DFT results

L12 ZrPt3 (Pm-3m) by RPBE + Boltzmann transport with electron-phonon scattering (remark: the same calculation in r2SCAN missed its lab check on Hall coefficients for a constant mean free path) => low-field Hall coefficient R0 at T = 295 K 38.7 ×10⁻¹⁰ m³/C, lattice-scattering-limited Hall mobility at 295 K 320 cm²/(V s)
ZrNbP (Pnma), r2SCAN structure, axes b < a < c by LAK + Boltzmann transport with a constant relaxation time (remark: the same calculation in r2SCAN missed its lab check on Hall coefficients for a constant mean free path) => 295 K ordinary Hall coeff. (low field, B along a, − for electrons, + for holes) -3.17 ×10⁻¹⁰ m³/C, ordinary Hall coefficient R0 at 295 K in a weak field parallel to b (negative for electron-like carriers) -7.35 ×10⁻¹⁰ m³/C, initial slope dρ_H/dB of the ordinary Hall resistivity at 295 K for B ∥ c (negative if electron-like) -8.48 ×10⁻¹⁰ m³/C, ordinary Hall effect (OHE) coefficient averaged over orientations at 295 K (weak field, negative for electrons) -6.33 ×10⁻¹⁰ m³/C
YSn2 (Cmcm), r2SCAN structure, axes c < a < b by LAK + Boltzmann transport with a constant relaxation time (remark: the same calculation in r2SCAN missed its lab check on Hall coefficients for a constant mean free path; the mean Hall coefficient's sign depends on the scattering that is assumed) => 295 K ordinary Hall coeff. (low field, B along a, − for electrons, + for holes) -0.957 ×10⁻¹⁰ m³/C, ordinary Hall coefficient R0 at 295 K in a weak field parallel to b (negative for electron-like carriers) -0.673 ×10⁻¹⁰ m³/C, initial slope dρ_H/dB of the ordinary Hall resistivity at 295 K for B ∥ c (negative if electron-like) -0.255 ×10⁻¹⁰ m³/C, ordinary Hall effect (OHE) coefficient averaged over orientations at 295 K (weak field, negative for electrons) -0.628 ×10⁻¹⁰ m³/C
TlSr2CaCu2O7 (No. 123), r2SCAN structure by HSE06 + Boltzmann transport with a constant relaxation time (remark: the same calculation in r2SCAN missed its lab check on Hall coefficients for a constant mean free path; a component's sign depends on the scattering that is assumed; so anisotropic that a polycrystal's value can lie far from the mean; numerically unsure, as it hardly conducts in one direction) => 295 K ordinary Hall coeff. (low field, B along a, − for electrons, + for holes) -21.6 ×10⁻¹⁰ m³/C, initial slope dρ_H/dB of the ordinary Hall resistivity at 295 K for B ∥ c (negative if electron-like) 2.47 ×10⁻¹⁰ m³/C, ordinary Hall effect (OHE) coefficient averaged over orientations at 295 K (weak field, negative for electrons) -13.5 ×10⁻¹⁰ m³/C
KAu3Sn3 (No. 59), r2SCAN structure, axes a < b < c by r2SCAN + Boltzmann transport with a constant mean free path (remark: this method missed its lab check; the bands' parts of the mean Hall coefficient nearly cancel, so unequal scattering could change even its sign) => 295 K ordinary Hall coeff. (low field, B along a, − for electrons, + for holes) 0.752 ×10⁻¹⁰ m³/C, ordinary Hall coefficient R0 at 295 K in a weak field parallel to b (negative for electron-like carriers) -2.40 ×10⁻¹⁰ m³/C, initial slope dρ_H/dB of the ordinary Hall resistivity at 295 K for B ∥ c (negative if electron-like) -0.990 ×10⁻¹⁰ m³/C, ordinary Hall effect (OHE) coefficient averaged over orientations at 295 K (weak field, negative for electrons) -0.878 ×10⁻¹⁰ m³/C
L12 MgAg3 (Pm-3m), r2SCAN structure by HSE06 + Boltzmann transport with a constant mean free path (remark: the same calculation in r2SCAN missed its lab check) => low-field Hall coefficient R0 at T = 295 K -0.328 ×10⁻¹⁰ m³/C
LiRh3 (No. 44), r2SCAN structure, axes a < c < b by r2SCAN with spin–orbit coupling + Boltzmann transport with a constant relaxation time (remark: the same calculation in r2SCAN missed its lab check on Hall coefficients for a constant mean free path; so anisotropic that a polycrystal's value can lie far from the mean) => 295 K ordinary Hall coeff. (low field, B along a, − for electrons, + for holes) 0.589 ×10⁻¹⁰ m³/C, ordinary Hall coefficient R0 at 295 K in a weak field parallel to b (negative for electron-like carriers) 0.912 ×10⁻¹⁰ m³/C, initial slope dρ_H/dB of the ordinary Hall resistivity at 295 K for B ∥ c (negative if electron-like) 1.25 ×10⁻¹⁰ m³/C, ordinary Hall effect (OHE) coefficient averaged over orientations at 295 K (weak field, negative for electrons) 0.916 ×10⁻¹⁰ m³/C
Tl (Im-3m), r2SCAN structure by HSE06 + Boltzmann transport with a constant relaxation time (remark: the same calculation in r2SCAN missed its lab check on Hall coefficients for a constant mean free path; the lattice has imaginary phonons at 295 K in one or more functionals) => low-field Hall coefficient R0 at T = 295 K -0.715 ×10⁻¹⁰ m³/C
ScRuP (No. 189), r2SCAN structure by PBEsol + Boltzmann transport with a constant mean free path (remark: the same calculation in r2SCAN missed its lab check; so anisotropic that a polycrystal's value can lie far from the mean) => 295 K ordinary Hall coeff. (low field, B along a, − for electrons, + for holes) -1.73 ×10⁻¹⁰ m³/C, initial slope dρ_H/dB of the ordinary Hall resistivity at 295 K for B ∥ c (negative if electron-like) 48.8 ×10⁻¹⁰ m³/C, ordinary Hall effect (OHE) coefficient averaged over orientations at 295 K (weak field, negative for electrons) 15.1 ×10⁻¹⁰ m³/C
YNiP (No. 194), r2SCAN structure by r2SCAN with spin–orbit coupling + Boltzmann transport with a constant mean free path (remark: the same calculation in r2SCAN missed its lab check) => 295 K ordinary Hall coeff. (low field, B along a, − for electrons, + for holes) -3.02 ×10⁻¹⁰ m³/C, initial slope dρ_H/dB of the ordinary Hall resistivity at 295 K for B ∥ c (negative if electron-like) 6.75 ×10⁻¹⁰ m³/C, ordinary Hall effect (OHE) coefficient averaged over orientations at 295 K (weak field, negative for electrons) 0.238 ×10⁻¹⁰ m³/C
Ca2Pt2Ge (C2/c), r2SCAN structure, axes b < c < a by HSE06 + Boltzmann transport with a constant relaxation time (remark: the same calculation in r2SCAN missed its lab check on Hall coefficients for a constant mean free path; the mean Hall coefficient's sign depends on the scattering that is assumed; so anisotropic that a polycrystal's value can lie far from the mean) => ordinary Hall effect (OHE) coefficient averaged over orientations at 295 K (weak field, negative for electrons) -0.267 ×10⁻¹⁰ m³/C
AgAuZn2 (Fm-3m), r2SCAN structure by r2SCAN + Boltzmann transport with a constant relaxation time (remark: this method missed its lab check on Hall coefficients for a constant mean free path) => low-field Hall coefficient R0 at T = 295 K 0.477 ×10⁻¹⁰ m³/C
Ca7Ni4Sn13 (P4/m), r2SCAN structure by HSE06 + Boltzmann transport with a constant mean free path (remark: the same calculation in r2SCAN missed its lab check; so anisotropic that a polycrystal's value can lie far from the mean) => 295 K ordinary Hall coeff. (low field, B along a, − for electrons, + for holes) 3.09 ×10⁻¹⁰ m³/C, initial slope dρ_H/dB of the ordinary Hall resistivity at 295 K for B ∥ c (negative if electron-like) 38.0 ×10⁻¹⁰ m³/C, ordinary Hall effect (OHE) coefficient averaged over orientations at 295 K (weak field, negative for electrons) 14.7 ×10⁻¹⁰ m³/C
LuAu3 (No. 59), r2SCAN structure, axes a < c < b by HSE06 + Boltzmann transport with a constant relaxation time (remark: the same calculation in r2SCAN missed its lab check on Hall coefficients for a constant mean free path; the mean Hall coefficient's sign depends on the scattering that is assumed) => 295 K ordinary Hall coeff. (low field, B along a, − for electrons, + for holes) -2.49 ×10⁻¹⁰ m³/C, ordinary Hall coefficient R0 at 295 K in a weak field parallel to b (negative for electron-like carriers) -2.80 ×10⁻¹⁰ m³/C, initial slope dρ_H/dB of the ordinary Hall resistivity at 295 K for B ∥ c (negative if electron-like) 0.177 ×10⁻¹⁰ m³/C, ordinary Hall effect (OHE) coefficient averaged over orientations at 295 K (weak field, negative for electrons) -1.70 ×10⁻¹⁰ m³/C
Sc5Pt9Si7 (No. 174), r2SCAN structure by HSE06 + Boltzmann transport with a constant relaxation time (remark: the same calculation in r2SCAN missed its lab check on Hall coefficients for a constant mean free path; so anisotropic that a polycrystal's value can lie far from the mean) => 295 K ordinary Hall coeff. (low field, B along a, − for electrons, + for holes) 22.1 ×10⁻¹⁰ m³/C, initial slope dρ_H/dB of the ordinary Hall resistivity at 295 K for B ∥ c (negative if electron-like) -34.6 ×10⁻¹⁰ m³/C, ordinary Hall effect (OHE) coefficient averaged over orientations at 295 K (weak field, negative for electrons) 3.18 ×10⁻¹⁰ m³/C
Li2MgIn (No. 225), r2SCAN structure by LAK + Boltzmann transport with a constant mean free path (remark: the same calculation in r2SCAN missed its lab check) => low-field Hall coefficient R0 at T = 295 K 1.18 ×10⁻¹⁰ m³/C